Calculated properties

monoclinic Au4Ag2In3 (C2/m) by DFT-HSE06 => density of states within about 0.2 eV of the Fermi level 0.259 states/eV per atom
orthorhombic Nb2Rh (Fmmm) by rev-vdW-DF2 => formation energy -0.2 eV/atom
MgHg3S2Se2 (R3m), +2% biaxial strain in the (0001) plane by DFT-PBEsol => energy relative to the unstrained cell 5.763 meV/atom, mean in-plane stress, positive in tension 1.760 GPa
hexagonal FeSi (P63/mmc), initial structure: NiAs type by DFT-PBEsol (remark: doubtful) => magnetic moment 0.2 μB/atom [experiment: FeSi (phase not stated): saturation moment per atom 0.1 μB (5 K, disordered alloy, per Fe atom, magnetisation measurements)]
Zr3Co3Zn2Hg (Amm2), -1.5% biaxial strain in the (001) plane by DFT-PBEsol => longest distance from Zr to its first shell of neighbours 3.102 Å, strain normal to the (001) plane 2.000 %
rhombohedral KBiSn2O6 (R3) by DSH => onset of strong absorption (10 per μm) 5.047 eV, reflectance at 589 nm 11.18 %, refractive index at 589 nm 2.005, extinction coefficient at 589 nm 0.000, refractive index at 193 nm 2.510, extinction coefficient at 193 nm 0.657
cubic SiC2N4 (Pn-3m) by vdW-DF2 => volume 21 Å³/atom
rhombohedral Sc4CoAg2Ga (R-3m) by DFT-r2SCAN => density of states within about 0.2 eV of the Fermi level 0.630 states/eV per atom
orthorhombic Zr3AlN (Cmcm), uniaxial strain ∥ [010]: +2% by PET-OMAD-S (machine-learned potential) => volume 17 Å³/atom
orthorhombic LiO2Cl (Cmcm) by DFT-PBEsol (remark: doubtful) => hole mass (harmonic mean over directions) 5.073 m_e
Sc6Ag2Ga3Sn (I4mm) by r2SCAN-L (remark: doubtful: it includes the strain energy of another functional's geometry) => formation energy -0.4 eV/atom
cubic Cs2IrF6 (Fm-3m), biaxial ε∥ = +2%, (111) plane by DFT-r2SCAN (remark: doubtful) => density of states within about 0.2 eV of the Fermi level 0.913 states/eV per atom, energy relative to the unstrained cell 0.710 meV/atom